Computed values

(100) AgTi3 surface (space group No. 129), 4.3 Å thick by PET-OMAD-S (machine-learned potential) (remark: doubtful: the cell's symmetry or starting geometry may have kept it from a lower structure) => surface energy 1.94 J/m²
(010) TiZrN surface (space group No. 12), 4.7 Å thick by HSEsol (remark: doubtful: it includes the strain energy of another functional's geometry) => surface energy 2.44 J/m²
(111) L12 AgPd3 surface, 11.3 Å thick by SevenNet-0 (machine-learned potential) => surface energy 1.23 J/m²
(11-20) CuMg2Ca2 surface (space group No. 166), 7.8 Å thick by SevenNet-0 (machine-learned potential) => surface energy 0.43 J/m²
(001) InPd2Sb surface (space group No. 14), 9.2 Å thick by PET-MAD-S 1.6 (machine-learned potential) => surface energy 1.16 J/m²
(110) PtRhMnMg surface (space group No. 216), 4.3 Å thick by MACE-MPA-0 (machine-learned potential) => surface energy 1.43 J/m²
(110) CrV2Ti surface (space group No. 123), 8.3 Å thick by r2SCAN => surface energy 2.33 J/m²
(100) Zn4LaMg2 surface (space group No. 139), 6.9 Å thick by HISS+SOC (remark: doubtful: it includes the strain energy of another functional's geometry) => surface energy 1.12 J/m²